Computed values

* CoRu5 (Amm2): GGA-PBEsol volume 13 Å³/atom
* cubic perovskite SrFeO3 (Pm-3m), +1% biaxial strain in the (111) plane: GGA-PBEsol volume 11 Å³/atom
* CaZn (Pm-3m): PET-OMat-S (machine-learned potential) volume 25 Å³/atom
* Sr2CoCuP2 (P-6m2): HSE volume 20 Å³/atom